{"compound": "ordered AgIn0.5Ga0.5Se2", "space_group": "I-4", "method": "DFT (r2SCAN)", "theoretical density [g cm⁻³]": 5.62, "energy above the lowest-energy combination of other phases [meV atom⁻¹]": 1, "E_coh [eV per atom]": 3.17}
{"compound": "LaScO3/CaSnO3 on KTaO3(001)", "method": "a dielectric-dependent hybrid + SOC", "remark": "this method failed a lab check: barrier for electrons", "CBO (second layer relative to the first layer) [eV]": -2.20}
{"compound": "P42/ncm AuI(001)/F-43m InP(100)", "method": "r²SCAN+rVV10", "ideal work of separation [J/m²]": 0.345, "minimum atom–atom distance between film and substrate [angstrom]": 3.32, "dipole-induced potential shift at the interface [eV]": -0.788}
{"compound": "RuSc/a-HfO2 interface", "method": "DFT (r2SCAN)", "remark": "a learned potential made the glass; this method failed a lab check: effective work function on HfO₂", "effective work function [eV]": 3.48}
{"compound": "P63mc InN(0001)A/P-3m1 MgCl2(0001)", "method": "r²SCAN+rVV10", "ideal work of separation [J/m²]": 0.282, "minimum atom–atom distance between film and substrate [angstrom]": 3.10}
{"compound": "Im-3m Mo(110)/F-43m GaAs(110)", "method": "r²SCAN+rVV10", "remark": "this method failed a lab check: work of separation", "ideal work of separation [J/m²]": 2.77}
{"compound": "Pm-3m LuMg(100) on P63/mmc SrIn2P2(10-10)", "method": "r²SCAN+rVV10", "remark": "this method failed a lab check: work of separation", "ideal work of separation [J/m²]": 1.91}
{"compound": "R-3c Ga2O3(01-12)/R-3m Sr3V2O8(0001) stack", "method": "r²SCAN+rVV10 with HSE06 band edges", "VBO (film relative to the substrate) [eV]": 0.373, "CBO (film relative to the substrate) [eV]": -0.225}